Calculated properties

| crystal | symmetry | case | method | remark | result |
|---|---|---|---|---|---|
| Cd₂Hg₄Se₃S₃ | P1 | - | HSE | - | computed electronic band gap 0.6 eV |
| Zr3C2N | - | (10-10) film, about 8 Å thick ({211} on the underlying cubic axes) | TM | - | work function 4.1 eV |
| In₅Ga₂PSb₆ | Cm | neutral gallium on the indium site (site 1 of 5), calculated in a cell of 42 atoms | PBEsol+D3 | - | computed energy gap between occupied and unoccupied states 0.000 eV |
| Sc₆Al₂CO | Fm-3m | gallium-for-aluminum substitution, 1 out of 8 | DFT-LDA | doubtful: it includes the strain energy of another functional's geometry | ΔE_sub -0.4 eV |
| YAlSi | P31m | neutral vacant silicon site (next to 3 Al and 6 Y), calculated in a cell of 27 atoms | r²SCAN | - | N(E) within ~0.4 eV of E_F 0.480 states/eV per atom |
| WOBr₂I₂ | C2/m | - | optPBE-vdW | - | enthalpy of formation -1.1 eV/atom |
| Zr₁₂Al₅InN₆ | P-62m | - | GGA-PBEsol | - | enthalpy of formation -1.2 eV/atom |
| Cd₃SnSe₄ | I-42m | - | r²SCAN | doubtful | electron effective mass m* 0.80 m_e |
| SrCo₂Ga₂ | I4/mmm | neutral vacant cobalt site, calculated in a cell of 25 atoms | r²SCAN | - | mean radial displacement of the defect's first coordination shell (positive outward) -0.311 angstrom; maximum displacement of a host atom from its unrelaxed position 0.386 angstrom |
| wakefieldite (YVO₄) | - | dysprosium-for-yttrium substitution, 1 out of 6 | PBEsol+SOC | - | total spin moment per cell 4.913 Bohr magnetons; maximum atom-resolved spin moment 4.772 Bohr magnetons; largest orbital moment magnitude on any atom 2.718 Bohr magnetons |
| TiAl2 | I41/amd | - | WC | doubtful: it includes the strain energy of another functional's geometry | enthalpy of formation -0.4 eV/atom |
| AgCuAl₆ | Fm-3m | neutral vacant silver site, vs. pure elements, 32 atoms/cell | MACE-MPA-0 (machine-learned potential) | - | formation energy 0.3 eV |